Compound, Space group, Case, Theory, Remark, Result
PdYP, P6_3/mmc, +3% biaxial strain parallel to (0001), OFR2, "doubtful: the average over energy may be far from the value at the Fermi level itself, and can even change the other way", "near-Fermi-level density of states (DOS, window half-width ≈ 0.2 eV) 0.322 states/eV per atom"
Ti4C2AsSe, P-6m2, -, GGA-PBEsol, -, "near-Fermi-level density of states (DOS, window half-width ≈ 0.2 eV) 0.462 states/eV per atom; Voigt–Reuss–Hill shear modulus 111.1 GPa; VRH Young's modulus 276.8 GPa; elastic stiffness coefficient c11 286.9 GPa; elastic stiffness coefficient c12 122.0 GPa; elastic stiffness coefficient c13 123.1 GPa"
TiVSiC3, P3m1, "+2.4% shear, axes [11-20] and [1-100]", MS2, -, "near-Fermi-level density of states (DOS, window half-width ≈ 0.2 eV) 0.348 states/eV per atom"
Ag4Ru, R-3m, in the RuPt4 lattice, HISS, -, "near-Fermi-level density of states (DOS, window half-width ≈ 0.2 eV) 0.271 states/eV per atom; spin polarisation near the Fermi level -14.43 %"
L21 AlCo2Cr, -, -1% biaxial strain parallel to (001), optB88-vdW, -, "near-Fermi-level density of states (DOS, window half-width ≈ 0.2 eV) 1.025 states/eV per atom; mean carrier speed at the Fermi energy 1.190 10⁵ m/s; spin polarisation near the Fermi level 99.35 %; largest atomic spin magnetic moment 1.531 μB; strain energy per atom 1.624 meV per atom; mean biaxial stress (tension positive) -2.107 GPa"
NiRhIrHf, Pmmm, -, PBEsol+SOC, -, "near-Fermi-level density of states (DOS, window half-width ≈ 0.2 eV) 0.895 states/eV per atom"
Sn2Ag2Ni, P-6m2, in the NiCu2Sn2 lattice, PBEsol+SOC, -, "near-Fermi-level density of states (DOS, window half-width ≈ 0.2 eV) 0.254 states/eV per atom"
ZnNiPtZr, I-4m2, -, HSEsol, -, "near-Fermi-level density of states (DOS, window half-width ≈ 0.2 eV) 0.499 states/eV per atom; mean carrier speed at the Fermi energy 5.716 10⁵ m/s"